{"formula": "Cu₂Na₂Se₃", "sg": "C2/m, #12", "xc": "DFT (r2SCAN)", "real permittivity ε′ at 633 nm": 1.3, "imaginary dielectric function ε2(633 nm)": 2.7}
{"formula": "Ge₃NiSr", "sg": "I4mm, #107", "xc": "DFT (r2SCAN)", "real permittivity ε′ at 633 nm": 5.4, "imaginary dielectric function ε2(633 nm)": 21}
{"formula": "Y6InP2Se3", "sg": "C2/m", "xc": "DFT (r2SCAN)", "real permittivity ε′ at 633 nm": 1.5, "imaginary dielectric function ε2(633 nm)": 6.7}
{"formula": "Sc4Pd2Ga", "sg": "R-3m", "xc": "DFT (r2SCAN)", "real permittivity ε′ at 633 nm": -2.5, "imaginary dielectric function ε2(633 nm)": 12}
{"formula": "Ca6AgIn", "sg": "I4/mmm", "xc": "DFT (r2SCAN)", "real permittivity ε′ at 633 nm": -9.0, "imaginary dielectric function ε2(633 nm)": 4.3}
{"formula": "AgCu₃", "sg": "Pmmm, #47", "xc": "DFT (r2SCAN)", "real permittivity ε′ at 633 nm": -11, "imaginary dielectric function ε2(633 nm)": 6.4}
{"formula": "Al₇Mg₃Pt₄", "sg": "C2/m, #12", "xc": "DFT (r2SCAN)", "real permittivity ε′ at 633 nm": -15, "imaginary dielectric function ε2(633 nm)": 21}
{"formula": "IrPt2", "sg": "I4/mmm", "xc": "DFT (r2SCAN)", "real permittivity ε′ at 633 nm": -25, "imaginary dielectric function ε2(633 nm)": 26}
{"formula": "ordered SrCu₂Sb₁.₅As₀.₅", "sg": "P4̄m2, #115", "xc": "DFT (r2SCAN)", "real permittivity ε′ at 633 nm": 6.5, "imaginary dielectric function ε2(633 nm)": 4.9}
{"formula": "As₂CuPdSr", "sg": "P4/nmm, #129", "xc": "DFT (r2SCAN)", "real permittivity ε′ at 633 nm": -4.7, "imaginary dielectric function ε2(633 nm)": 7.6}
{"formula": "Mg2NiAu8", "sg": "Immm", "xc": "DFT (r2SCAN)", "real permittivity ε′ at 633 nm": -16, "imaginary dielectric function ε2(633 nm)": 19}
{"formula": "Pt5HgP", "sg": "P4/mmm", "xc": "DFT (r2SCAN)", "real permittivity ε′ at 633 nm": -3.4, "imaginary dielectric function ε2(633 nm)": 30}
{"formula": "MnCo2", "sg": "I4/mmm", "xc": "DFT (r2SCAN)", "real permittivity ε′ at 633 nm": -2.5, "imaginary dielectric function ε2(633 nm)": 21}
{"formula": "Ge₆V₆Y", "sg": "Immm, #71", "xc": "DFT (r2SCAN)", "real permittivity ε′ at 633 nm": 3.6, "imaginary dielectric function ε2(633 nm)": 16}
{"formula": "Al₃Mo", "sg": "C2/m, #12", "xc": "DFT (r2SCAN)", "real permittivity ε′ at 633 nm": 22, "imaginary dielectric function ε2(633 nm)": 20}
{"formula": "CGaNbTa", "sg": "P6̄m2, #187", "xc": "DFT (r2SCAN)", "real permittivity ε′ at 633 nm": 7.4, "imaginary dielectric function ε2(633 nm)": 17}
{"formula": "ordered Ba₀.₇₅Sr₀.₂₅B₆", "sg": "P4/mmm, #123", "xc": "DFT (r2SCAN)", "real permittivity ε′ at 633 nm": 12, "imaginary dielectric function ε2(633 nm)": 1.9}
{"formula": "Mo2IrB2", "sg": "Pnnm", "xc": "DFT (r2SCAN)", "real permittivity ε′ at 633 nm": -8.9, "imaginary dielectric function ε2(633 nm)": 32}
{"formula": "AlCu₂Y₂", "sg": "P4/mbm, #127", "xc": "DFT (r2SCAN)", "real permittivity ε′ at 633 nm": -4.8, "imaginary dielectric function ε2(633 nm)": 16}
{"formula": "CuSc₄Zn", "sg": "P4/mmm, #123", "xc": "DFT (r2SCAN)", "real permittivity ε′ at 633 nm": -0.21, "imaginary dielectric function ε2(633 nm)": 14}
{"formula": "HfMn₄Mo", "sg": "F4̄3m, #216", "xc": "DFT (r2SCAN)", "real permittivity ε′ at 633 nm": 3.1, "imaginary dielectric function ε2(633 nm)": 27}
{"formula": "Rh2IrIn3", "sg": "Cmmm", "xc": "DFT (r2SCAN)", "real permittivity ε′ at 633 nm": 0.07, "imaginary dielectric function ε2(633 nm)": 17}
{"formula": "AlGa₂GeSr", "sg": "Imm2, #44", "xc": "DFT (r2SCAN)", "real permittivity ε′ at 633 nm": 2.3, "imaginary dielectric function ε2(633 nm)": 29}
{"formula": "Pt₂RhSc₃", "sg": "Cmmm, #65", "xc": "DFT (r2SCAN)", "real permittivity ε′ at 633 nm": -7.1, "imaginary dielectric function ε2(633 nm)": 7.9}
{"formula": "Ga₄LaSc", "sg": "P6/mmm, #191", "xc": "DFT (r2SCAN)", "real permittivity ε′ at 633 nm": 0.36, "imaginary dielectric function ε2(633 nm)": 20}
{"formula": "ordered SrRh₂In₀.₅Ga₁.₅", "sg": "P4̄m2, #115", "xc": "DFT (r2SCAN)", "real permittivity ε′ at 633 nm": -6.9, "imaginary dielectric function ε2(633 nm)": 17}
{"formula": "AsCu₃S₂Se₂", "sg": "Fmm2, #42", "xc": "DFT (r2SCAN)", "real permittivity ε′ at 633 nm": 8.5, "imaginary dielectric function ε2(633 nm)": 6.9}
{"formula": "La2Rh2Ga", "sg": "Immm", "xc": "DFT (r2SCAN)", "real permittivity ε′ at 633 nm": 1.8, "imaginary dielectric function ε2(633 nm)": 16}
{"formula": "Au₃La₂Pt", "sg": "Pmm2, #25", "xc": "DFT (r2SCAN)", "real permittivity ε′ at 633 nm": -1.7, "imaginary dielectric function ε2(633 nm)": 9.9}
{"formula": "AuBaSn₂", "sg": "Cmcm, #63", "xc": "DFT (r2SCAN)", "real permittivity ε′ at 633 nm": 7.0, "imaginary dielectric function ε2(633 nm)": 18}
{"formula": "La₂SiZn", "sg": "Fm3̄m, #225", "xc": "DFT (r2SCAN)", "real permittivity ε′ at 633 nm": 2.1, "imaginary dielectric function ε2(633 nm)": 19}
{"formula": "MoSi2-type AlAu₂", "sg": "I4/mmm, #139", "xc": "DFT (r2SCAN)", "real permittivity ε′ at 633 nm": -7.3, "imaginary dielectric function ε2(633 nm)": 20}